Simulation summary

orthorhombic Zr$_{3}$SiN (130) surface [#63] / the study of adsorption in HSE06+D4 (starting from r²SCAN's structures) / adsorption energy ΔE_H calculated with HSE06+D4: -1.66 eV / adsorption energy E$_{ads}$ of OH calculated using HSE06 with the D4 dispersion correction: -2.70 eV / ΔΔE_ads(H − OH) with the D4-corrected HSE06 hybrid functional: 1.03 eV
monoclinic Zr$_{4}$Ga$_{2}$S (zirconium gallium sulfide) [#12], (31$\bar{1}$) face / the study of adsorption in HSE06+D4 (starting from r²SCAN's structures) / adsorption energy ΔE_H calculated with HSE06+D4: -1.45 eV
Ta4GaC2 [Cmcm], (130) surface / the study of adsorption in HSE06+D4 (starting from r²SCAN's structures) / adsorption energy ΔE_H calculated with HSE06+D4: -1.31 eV / adsorption energy ΔE_Cl calculated with HSE06+D4: -2.54 eV / E$_{ads}$(H) − E$_{ads}$(Cl) (HSE06+D4): 1.23 eV
orthorhombic NbPSe (010) surface [#71] / the study of adsorption in HSE06+D4 (starting from r²SCAN's structures) / adsorption energy ΔE_H calculated with HSE06+D4: -0.43 eV
trigonal LiTi$_{2}$Ir$_{3}$ intermetallic [#164], (11$\bar{2}$0) face / the study of adsorption in HSE06+D4 (starting from r²SCAN's structures) / adsorption energy ΔE_H calculated with HSE06+D4: -1.328 eV
tetragonal CaLa$_{2}$Te$_{4}$ (calcium lanthanum telluride) [#122], (100) face / the study of adsorption in HSE06+D4 (starting from r²SCAN+rVV10's structures) (remark: at this coverage) / adsorption energy ΔE_H calculated with HSE06+D4: 0.96 eV
orthorhombic Zr$_{3}$S$_{4}$ (zirconium sulfide) [#65], (201) face / the study of adsorption in HSE06+D4 (starting from r²SCAN's structures) / adsorption energy ΔE_H calculated with HSE06+D4: -0.13 eV / adsorption energy E$_{ads}$ of OH calculated using HSE06 with the D4 dispersion correction: -1.42 eV / ΔΔE_ads(H − OH) with the D4-corrected HSE06 hybrid functional: 1.28 eV
Zr4Ir2N [Fd-3m], (111) surface / the study of adsorption in HSE06+D4 (starting from r²SCAN's structures) / adsorption energy ΔE_H calculated with HSE06+D4: -1.30 eV
orthorhombic Nb$_{4}$AlC$_{2}$ (niobium aluminum carbide) [#63], (130) face / the study of adsorption in HSE06+D4 (starting from r²SCAN's structures) / adsorption energy ΔE_H calculated with HSE06+D4: -1.51 eV / adsorption energy ΔE_Cl calculated with HSE06+D4: -2.93 eV / E$_{ads}$(H) − E$_{ads}$(Cl) (HSE06+D4): 1.42 eV
tetragonal Zr$_{4}$CoCu intermetallic [#124], (100) face / the study of adsorption in HSE06+D4 (starting from r²SCAN's structures) / adsorption energy ΔE_H calculated with HSE06+D4: -1.19 eV / adsorption energy E$_{ads}$ of OH calculated using HSE06 with the D4 dispersion correction: -2.31 eV / ΔΔE_ads(H − OH) with the D4-corrected HSE06 hybrid functional: 1.11 eV
monoclinic Hf$_{6}$N$_{5}$ (hafnium nitride) [#12], (10$\bar{1}$) face / the study of adsorption in HSE06+D4 (starting from r²SCAN's structures) / adsorption energy ΔE_H calculated with HSE06+D4: -0.51 eV / adsorption energy ΔE_N calculated with HSE06+D4: -3.73 eV / E$_{ads}$(H) − E$_{ads}$(N) (HSE06+D4): 3.22 eV
tetragonal ordered MgTe$_{0.8}$S$_{0.2}$ (100) surface [#119] / the study of adsorption in HSE06+D4 (starting from r²SCAN+rVV10's structures) / adsorption energy ΔE_H calculated with HSE06+D4: 1.68 eV
tetragonal Rb$_{2}$NiO$_{2}$ (rubidium nickel oxide) [#139], (110) face / the study of adsorption in HSE06+D4 (starting from r²SCAN's structures) / adsorption energy ΔE_H calculated with HSE06+D4: -0.46 eV
monoclinic Sr$_{3}$In$_{2}$UO$_{9}$ (strontium indium uranium oxide) [#14], (001) face / the study of adsorption in HSE06+D4 (starting from r²SCAN's structures) / adsorption energy ΔE_H calculated with HSE06+D4: -1.11 eV
cubic Ta$_{2}$ReOs intermetallic [#225], (110) face / the study of adsorption in HSE06+D4 (starting from r²SCAN's structures) / adsorption energy ΔE_H calculated with HSE06+D4: -1.28 eV
orthorhombic In$_{2}$MgGeN$_{4}$ (110) surface [#31], slab: large / the study of adsorption in HSE06+D4 (starting from r²SCAN's structures) (remark: at this coverage) / adsorption energy ΔE_H calculated with HSE06+D4: -0.92 eV
GaZr$_{2}$C MAX phase (0001) surface / the study of adsorption in HSE06+D4 (starting from r²SCAN's structures) / adsorption energy ΔE_H calculated with HSE06+D4: -1.689 eV
rhombohedral In$_{6}$TeO$_{12}$ (0001) surface [#148] / the study of adsorption in HSE06+D4 (starting from r²SCAN's structures) (remark: at this coverage) / adsorption energy ΔE_H calculated with HSE06+D4: -0.256 eV
orthorhombic La$_{5}$Cu$_{6}$ intermetallic [#65], (010) face / the study of adsorption in HSE06+D4 (starting from r²SCAN's structures) (remark: on one of two sides that nearly tie) / adsorption energy ΔE_H calculated with HSE06+D4: -0.74 eV
orthorhombic BaYCuTe$_{3}$ (barium yttrium copper telluride) [#63], (130) face / the study of adsorption in HSE06+D4 (starting from r²SCAN's structures) / adsorption energy ΔE_H calculated with HSE06+D4: 1.20 eV
monoclinic Pd$_{3}$Sn$_{4}$ intermetallic [#12], (001) face / the study of adsorption in HSE06+D4 (starting from r²SCAN's structures) / adsorption energy ΔE_H calculated with HSE06+D4: -0.03 eV / adsorption energy E$_{ads}$ of CO calculated using HSE06 with the D4 dispersion correction: -0.90 eV / ΔΔE_ads(H − CO) with the D4-corrected HSE06 hybrid functional: 0.87 eV
orthorhombic InSbS$_{3}$ (010) surface [#36] / the study of adsorption in HSE06+D4 (starting from r²SCAN+rVV10's structures) / adsorption energy ΔE_H calculated with HSE06+D4: 1.04 eV
tetragonal NbCs$_{2}$SeBr$_{5}$ (100) surface [#107] / the study of adsorption in HSE06+D4 (starting from r²SCAN+rVV10's structures) / adsorption energy ΔE_H calculated with HSE06+D4: 0.06 eV
orthorhombic Cu$_{2}$GeTeS$_{2}$ (010) surface [#44] / the study of adsorption in HSE06+D4 (starting from r²SCAN+rVV10's structures) (remark: at this coverage) / adsorption energy ΔE_H calculated with HSE06+D4: 0.61 eV